1. Li2La3I5 (P-3m1): PBEsol constant-volume pressure rise per kelvin at 300 K from DFT-PBEsol 2.65 MPa/K, adiabatic temperature rise per unit pressure at 300 K (PBEsol) 14.8 K/GPa
2. tetragonal ZrCoGeH (P4/nmm, #129): r2SCAN formation enthalpy -0.55 eV/atom
3. orthorhombic LiSrN (Pnma, #62): DD-r²SCANH with spin-orbit coupling theoretical Eg 2.10 eV
4. orthorhombic GeSbCl (Pnnm, #58): r²SCAN+D4 atomic volume 28.9 Å3/atom
5. hexagonal RuZn3 (P63/mmc, #194): linear response in PBEsol electron-phonon mass enhancement parameter λ 0.38
6. Na2B2O3(OH)2 (P2/c): an optimally tuned hybrid (PBE-based) theoretical difference between the minimum direct gap and the fundamental gap with the optimally tuned hybrid functional 0.00 eV, optimally tuned short-range exact-exchange fraction 37.6 %, Wannier function spread (tuning orbital) 0.93 Å²
7. AgLuS2 (P3m1): r²SCAN+rVV10 formation enthalpy -1.50 eV/atom
8. Na2ZnSnS4 (I-4): r2SCAN effective mass of electrons 0.38 m_e